Simulation summary

β-InSe, point defect C_In, 1 out of 16
functional: HSE06+D3(BJ)
remark: doubtful
net spin magnetic moment per cell: 0.500 μB
largest single-site spin moment (m_max): 0.064 μB

monoclinic Y4Hf2As3P3 (Cm)
functional: PBEsol
formation energy from the elements: -1.48 eV/atom

monoclinic Zr4ZnO2 (P2_1/m), point defect Zn_i[0], pure-element reservoirs, 28-atom supercell
functional: HSE06
remark: doubtful: it includes the strain energy of another functional's geometry
ΔEf: 3.83 eV

tetragonal Sr2Mg2SiGe (P4mm), point defect V_Si[0], 24 atoms/cell
functional: r2SCAN+D3(BJ)-ATM
average DOS within approximately ±0.4 eV of the Fermi level: 0.316 states/eV per atom

rhombohedral TiTaC (R3m)
functional: PBEsol
average DOS within approximately ±0.4 eV of the Fermi level: 0.657 states/eV per atom

RhNi5In3Sn3 (Pmm2), Ga substituting for Sn (next to 3 In, 4 Ni and 2 Rh), 1 in 6
functional: HSE06
substitution energy E_sub: -0.12 eV

rhombohedral Mg2Ni3As (R-3m), point defect As_Ni[0], 24 atoms/cell
functional: r²SCAN
average DOS within approximately ±0.4 eV of the Fermi level: 0.437 states/eV per atom

CuAs2Se (P3m1)
functional: LDA
formation energy from the elements: -0.03 eV/atom

Ta4CoSi (P4/mcc)
functional: LDA
average DOS within approximately ±0.4 eV of the Fermi level: 0.788 states/eV per atom

Sr2Au3Al4Sb (P-4m2), neutral Sr vacancy, 30-atom cell, from the pure elements
functional: PBEsol
ΔEf: 3.07 eV

hexagonal TiTaAl (P6_3/mmc), (10-10) facet, 7.9 Å slab
functional: r2SCAN+rVV10
calculated band gap Eg: 0.00 eV

tetragonal MgTiZn2 (P4/mmm), point defect Li_Zn, 1 out of 16
functional: PET-MAD-S 1.6 (machine-learned potential)
substitution energy E_sub: 0.70 eV